Simulation summary

Within PET-MAD-S 1.6 (machine-learned potential), La1 Rh1 Sc1 Si2 [I-4m2, no. 119] (remark: without LO-TO splitting) is found to have a top zone-centre optical mode of 332 1/cm. Br1 H1 I1 Sc1 [P6_3mc, no. 186] was studied in rVV10, where its formation energy from the elements equals -1.4 eV/atom. Within DFT-HSE06, As1 B2 P1 [P-4m2, no. 115] is found to have a lowest ω_opt(Γ) (< 0 if imaginary) of 261.6 1/cm. Al1 N2 Y1 [P3m1, no. 156] was studied in MACE-MPA-0 (machine-learned potential), where its V/N equals 14 Å3/atom.